Calculated properties

Task: estimate the HISS result for intermetallic Mg2IrCu3 in R-3m, No. 166.
Answer: DOS near E_F (about ±0.4 eV) 0.290 states/eV per atom

Q: What does HISS+SOC give for ordered K2Te0.5Se0.5 in P4/mmm, No. 123?
A: The softest optical mode frequency at q = 0 (negative if unstable) is 67.68 1/cm.

Q: What does DFT (PBEsol) give for vanadium molybdenum silicide (VMoSi2) in Pmm2, No. 25?
A: The Poisson's ratio ν_H in the Hill approximation is 0.370, the aggregate compressional wave velocity V_P is 6.594 km s⁻¹, the transverse sound velocity v_t of the polycrystalline aggregate is 2.993 km s⁻¹ and the Debye temperature (elastic) is 420.4 K.

Q: What does RPA@r2SCAN give for SbFeO3 in Pm, No. 6 (remark: not the ground state)?
A: The formation energy per atom is -1.43 eV per atom.

Task: estimate the DFT (PBEsol) result for intermetallic ZrIrZnIn in F-43m, No. 216 (+2% [110] uniaxial strain) (remark: without LO-TO splitting).
Answer: highest Γ-point phonon frequency 201 1/cm

Q: What does r2SCAN meta-GGA give for mercury phosphide (HgP2) in Pna21, No. 33 (-0.75% [001] uniaxial strain)?
A: The total (electronic + ionic) dielectric constant is 15.5.

Q: What does HSE12 give for intermetallic BaLaZnIn3 in P3m1, No. 156?
A: The cell volume per atom is 29.9 Å^3/atom.

Task: estimate the SevenNet-l3i5 (machine-learned potential) result for HgMnPd in P4/nmm (remark: not the ground state; doubtful: it relaxed to a cell whose proportions differ from the given one's by over 8%).
Answer: G_VRH 39.18 GPa, polycrystalline Young's modulus (Hill) 109.6 GPa, elastic tensor component C11 250.8 GPa, elastic tensor component C12 173.1 GPa, elastic tensor component C13 137.5 GPa and elastic tensor component C33 237.5 GPa

Q: What does DFT (PBEsol) give for Mg3STe2 in P-3m1, No. 164?
A: The cell volume per atom is 22.8 Å^3/atom.

Task: estimate the DFT (PBEsol) result for indium aluminum gallium antimonide (In2AlGa3Sb6) in P1, No. 1.
Answer: Debye temperature (elastic) 233.6 K

Q: What does DD-RSH-CAM give for ordered Mg0.75Cd0.25O in Pmmm, No. 47 (-0.75% [100] uniaxial strain)?
A: The calculated bandgap is 5.09 eV.

Task: estimate the HSE12 result for Be2Zn2TeSe3 in Pm, No. 6 (biaxial ε_∥ = -2%, (100) plane).
Answer: calculated lowest direct bandgap 2.623 eV, strain-induced change in total energy 8.113 meV atom⁻¹ and average in-plane stress (tensile positive) -3.154 GPa

Task: estimate the r2SCAN meta-GGA result for intermetallic Mg5PdZn in P4/mmm, No. 123.
Answer: DOS near E_F (about ±0.2 eV) 0.364 states/eV per atom

Q: What does r2SCAN meta-GGA give for CdS in R3m?
A: The D_calc is 4.723 g/cm³, the ⟨d_NN⟩ is 2.545 angstrom, the length of lattice vector a is 4.161 angstrom, the length of lattice vector c is 30.48 angstrom and the mean distance between the cadmium site and the 4 closest atoms is 2.546 angstrom.
Measurements on CdS (greenockite, hexagonal, P63mc) find a density of 4.82 g/cm³.

Q: What does WC give for yttrium rhodium nickel boride (YRh2NiB) in P4/mmm, No. 123?
A: The calculated bandgap is 0.00 eV.

Task: estimate the DFT (PBEsol) result for Fr2KScI6 in Fm-3m (remark: doubtful).
Answer: electron effective mass 1.53 m₀

Q: What does HLE17 give for strontium magnesium arsenide (SrMg5As4) in P-3m1, No. 164 (in the unit cell of SrMg5P4)?
A: The calculated lowest direct bandgap is 2.086 eV.

Q: What does HISS give for rutile SnO2 in P42/mnm (+0.8% uniaxial strain along [110])?
A: The calculated bandgap is 4.33 eV.
As measured, SnO2 (P42/mnm) has a band gap of 3.5 eV (n-type electrode).

Task: estimate the r2SCAN+D3(BJ) result for Ca2Ti2SnSiO10 in C2 (+0.75% biaxial strain in the (010) plane).
Answer: cell volume per atom 12.4 Å^3/atom

Q: What does r2SCAN meta-GGA give for Cd2GeSn3Se6 in C2/m, No. 12?
A: The formation energy per atom is -0.42 eV per atom.

Task: estimate the r2SCAN+SOC result for Ga2Al2AsSb3 in P3m1, No. 156.
Answer: formation energy per atom -0.26 eV per atom

Q: What does HSE06 hybrid DFT give for Gd2S3-type scandium oxide?
A: The calculated lowest direct bandgap is 4.040 eV.
Measurements on Sc2O3 (Ia-3) find a band gap of 5.7 eV.

Q: What does DFT (PBEsol) give for Zn4Se2STe in Pm, No. 6?
A: The hole effective mass (harmonic mean over directions) is 0.247 m₀, the G_VRH is 27.70 GPa, the polycrystalline Young's modulus (Hill) is 72.38 GPa, the maximum zone-centre phonon frequency ω_max of the modelled cell is 291.7 1/cm, the Poisson's ratio ν_H in the Hill approximation is 0.307 and the aggregate compressional wave velocity V_P is 4.347 km s⁻¹.

Q: What does r2SCAN meta-GGA give for intermetallic TiAg2 in I4/mmm, No. 139?
A: The formation energy per atom is 0.06 eV per atom.

Task: estimate the r2SCAN meta-GGA result for TaRhCoZn in I-4m2.
Answer: DOS near E_F (about ±0.2 eV) 0.337 states/eV per atom and average v_F 5.533 10⁵ m/s

Task: estimate the r2SCAN+SOC result for In3Al2As4Sb in R3m, No. 160 (remark: doubtful: it includes the strain energy of another functional's geometry).
Answer: formation energy per atom -0.39 eV per atom

Q: What does SCAN give for intermetallic NbAu2 in Immm, No. 71?
A: The DOS near E_F (about ±0.2 eV) is 0.475 states/eV per atom and the average v_F is 4.426 10⁵ m/s.

Task: estimate the r2SCAN meta-GGA result for Mg2Zn3Se4Te in Imm2, No. 44 (pressurized to 8 GPa).
Answer: cell volume per atom 22.6 Å^3/atom

Q: What does GW (G0W0 from r2SCAN) give for GeTiO4 in Cc, No. 9 ((100) plane strained biaxially by +2%, remaining dimensions unchanged)?
A: The calculated bandgap is 7.12 eV.

Task: estimate the HSE06 hybrid DFT result for intermetallic NbIrCoAl in F-43m, No. 216.
Answer: magnetic moment 0.50 μB per atom

Task: estimate the r2SCAN meta-GGA result for intermetallic HfAg2Zn in Fm-3m, No. 225.
Answer: total EPC strength λ 0.498 and electron mean free path λ (300 K) 5.771 nm

Task: estimate the DFT (PBEsol) result for Pt2B in P63/mmc (+2.25% biaxial strain in the (0001) plane, other dimensions held) (remark: without LO-TO splitting).
Answer: highest Γ-point phonon frequency 483 1/cm